Task: estimate the r²SCAN on r²SCAN+rVV10 geometries result for a C atom (in C2H5; bonded to 3 H and C) of the adsorbed product of the step ZnEt2 → ZnEt* + Et* on clean Ru(0001) surface (surface coverage 0.99 nm⁻²) (remark: the product may have lower forms).
Answer: Q_Bader of C (ground state) 0.00 e, Bader charge on core-ionised C, counting the hole's positive charge -1.08 e and screening electrons gained by the adsorbate with the core hole (Bader count, which overstates charge transfer) 0.57

Q: What does r²SCAN on r²SCAN+rVV10 geometries give for a C atom (in C12H29N3Ta; bonded to N and 3 C) of reacted Ta(NtBu)(NEt2)3 (split into C12H29N3Ta (on Si and Ti) and C4H10N (on Si and Ti)) on bare TiSi2 (001) substrate (C54 phase) (surface coverage 0.64 nm⁻²) (remark: the thin slab distorts; the surface is metastable, as it has a lower form; other products may be lower)?
A: The Q_Bader of C (ground state) is 0.50 e, the Bader charge on core-ionised C, counting the hole's positive charge is -0.63 e and the screening electrons gained by the adsorbate with the core hole (Bader count, which overstates charge transfer) is 0.60.